compound; space group; functional; bulk modulus B0 [GPa]
Zn11Mn3; Immm; r2SCAN; 88